DFT results

| formula | case | theory | remark | result |
|---|---|---|---|---|
| bimolecular surface reaction of MoF₆ and AlH₂ adsorbates to MoF₅ and AlH₂F adsorbates on the (110) face of molybdenum | - | harmonic transition-state theory on rev-vdW-DF2 | this method missed its lab check on barriers; a lower path, on which other bonds change too, may exist; only an estimate, as no saddle converged | log10 of the reverse rate coefficient in s⁻¹ per surface site at 300 °C, for unit coverages of the reacting species -12.2 |
| metal–ligand bond scission in the adsorbed Ru(acac)3 precursor giving surface-bound Ru(acac)2 and acac species on Ru(101̄1) | acac: acetylacetonate | harmonic transition-state theory on optB88-vdW//rev-vdW-DF2 | the same calculation in rev-vdW-DF2 missed its lab check on barriers | log10 of the reverse rate coefficient in s⁻¹ per surface site at 300 °C, for unit coverages of the reacting species 3.8; common logarithm of the reaction probability per molecule striking the surface from the gas at 300 °C 0.0 |
| reaction C2H2* → 2 CH* on Si-terminated tetragonal MoSi2(112) precovered with 7.3 Si per nm² | slab area 1.24 × 10⁻¹⁴ cm² per cell | harmonic transition-state theory on r2SCAN+rVV10//rev-vdW-DF2 | the same calculation in rev-vdW-DF2 missed its lab check on clean surfaces' barriers; the barrier may be too high, as the path starts above the reactants' lowest state; the surface itself rearranges; counts from the reactant's rearranged layer; the top may be too high, as its layer is in a higher form than the reactant's; the search may have missed a lower arrangement of the layer | log10 of the reverse rate coefficient in s⁻¹ per surface site at 300 °C, for unit coverages of the reacting species -1.9; common logarithm of the reaction probability per molecule striking the surface from the gas at 300 °C 0.0 |